Computed values

InGaAsSb [Cm], +2% biaxial strain in the (010) plane by GGA-PBEsol → E_strain 7.757 meV atom⁻¹, mean in-plane stress σ_∥ (positive = tensile) 2.082 GPa
alpha-quartz SiO2, -2% biaxial strain in the (0001) plane by GGA-PBE → E_strain 3.369 meV atom⁻¹, mean in-plane stress σ_∥ (positive = tensile) -1.685 GPa
Cd4S3Se [Pmm2], +1.6% biaxial strain in the (001) plane by GGA-PBE → E_strain 1.918 meV atom⁻¹, mean in-plane stress σ_∥ (positive = tensile) 0.708 GPa
In3GaP4 [P-43m], -1% biaxial strain in the (001) plane by PET-OMat-S (machine-learned potential) → E_strain 1.385 meV atom⁻¹, mean in-plane stress σ_∥ (positive = tensile) -0.919 GPa
InGaO3 [R-3], +2.25% shear strain between [1-100] and [11-20] by PET-OMAD-S (machine-learned potential) → E_strain 1.453 meV atom⁻¹, τ 1.842 GPa
half-Heusler NbFeSb, +6.75% shear strain between [001] and [110] by PBEsol+U → E_strain 16.27 meV atom⁻¹, τ 4.590 GPa
Hf4ZrN5 [R-3m], +1% uniaxial strain along [11-20], other dimensions held by MACE-MPA-0 (machine-learned potential) → E_strain 1.529 meV atom⁻¹, tension-positive uniaxial stress 4.138 GPa
CoAgNi [P3m1], -2.25% uniaxial strain along [0001] by MACE-MPA-0 (machine-learned potential) → E_strain 4.645 meV atom⁻¹, tension-positive uniaxial stress -4.968 GPa
CdHgSTe [Pmm2], -1% biaxial strain in the (001) plane by PBE+D4 → E_strain 0.730 meV atom⁻¹, mean in-plane stress σ_∥ (positive = tensile) -0.386 GPa
Co3Ni3Cd2C2 [P4mm], +0.5% biaxial strain in the (110) plane by LDA (remark: doubtful) → E_strain 0.695 meV atom⁻¹, mean in-plane stress σ_∥ (positive = tensile) 1.995 GPa
Nb [Im-3m], -1.5% biaxial strain in the (001) plane by GFN1-xTB (tight binding) → E_strain 3.309 meV atom⁻¹, mean in-plane stress σ_∥ (positive = tensile) -2.006 GPa
rock salt LaP, +1.2% biaxial strain in the (001) plane by PET-OMat-S (machine-learned potential) → E_strain 4.016 meV atom⁻¹, mean in-plane stress σ_∥ (positive = tensile) 1.903 GPa
InGa4P3As2 [R3m], -1% biaxial strain in the (10-10) plane by MACE-MPA-0+D3(BJ) (machine-learned potential) → E_strain 1.983 meV atom⁻¹, mean in-plane stress σ_∥ (positive = tensile) -1.429 GPa
Pb2HfZrO6 [I4mm], +2% biaxial strain in the (110) plane, other dimensions held by PET-OMat-S (machine-learned potential) → E_strain 9.534 meV atom⁻¹, mean in-plane stress σ_∥ (positive = tensile) 4.817 GPa
MoGeSi [P21/m], +3% uniaxial strain along [100], other dimensions held by PET-OMat-S (machine-learned potential) → E_strain 10.72 meV atom⁻¹, tension-positive uniaxial stress 7.390 GPa
L12 Fe3Pt [Pm-3m], +2.4% biaxial strain in the (001) plane by MACE-MPA-0 (machine-learned potential) → E_strain 1.923 meV atom⁻¹, mean in-plane stress σ_∥ (positive = tensile) 0.848 GPa